Calculated properties

Ag16Ge8Hg7O32Pd [No. 1] | r2SCAN | shear modulus 15 GPa | Young's modulus 43 GPa